Simulation summary

Hf3Ni4Si2 in P31m, no. 157, neutral vacancy on the nickel sublattice (9-fold site), relative to the pure elements, supercell of 27 atoms
functional: GAM
E_f: 0.97 eV

CoSi4 in P3121, no. 152, neutral vacancy on the silicon sublattice (site 2 of 3), 30-atom simulation cell, Si-rich chemical potentials
functional: LDA
remark: doubtful: it includes the strain energy of another functional's geometry
E_f: 2.08 eV

Sr6RhGa2 in P31m, neutral Ga vacancy, 27-atom cell, from the pure elements
functional: optB88-vdW
remark: doubtful: it includes the strain energy of another functional's geometry
E_f: 1.29 eV

Al3Cu2PdZr3 in P31m, no. 157, neutral zirconium antisite on the copper site, relative to the pure elements, supercell of 27 atoms
functional: SevenNet-0 (machine-learned potential)
E_f: 1.68 eV